{"formula": "reduced-density amorphous InGaZnO₄ (ρ = 5.53 g cm⁻³)", "case": "O atom (neighbours Ga at 1.82 Å (which has 4 O), Zn at 1.94 Å (4 O), In at 2.07 Å (4 O); 3.28 Å from the defect) at an O vacancy (charge +1; the missing O was bonded to 2 In and 1 Ga; nearest metals Ga at 1.9 Å, In at 1.9 Å, In at 2.5 Å, Zn at 3.2 Å and In at 3.5 Å)", "xc": "r2SCAN", "remark": "a learned potential made the glass; this form is never the stable one in HSE06", "s contribution to the local spin moment in the PAW sphere [electrons]": 0.004, "l = 1 projected spin population in the atom's PAW augmentation sphere [electrons]": 0.045}